Computed values

Crystal	Symmetry	Theory	Absorption of a small sphere in water (400 to 700 nm) [μm²/μm³]	Absorption of a small sphere in water (700 to 1350 nm) [μm²/μm³]
CaCuGa	C2/m, monoclinic	DFT (r2SCAN)	21	5.3
Ti2Nb6Mo	P-1, triclinic	DFT (r2SCAN)	14	3.7
In14SnBi	P4/mmm, tetragonal	DFT (r2SCAN)	4.5	1.2
Hf4NbC5	I4/m, tetragonal	DFT (r2SCAN)	12	9.4
Ca5AgAl2	I4/mcm, tetragonal	DFT (r2SCAN)	52	5.5
Mg7Ga2Al2	P-1, triclinic	DFT (r2SCAN)	7.3	2.4
La12ZnSi5	Immm, orthorhombic	DFT (r2SCAN)	18	4.9
SrPt5Ge2	Immm, orthorhombic	DFT (r2SCAN)	17	5.2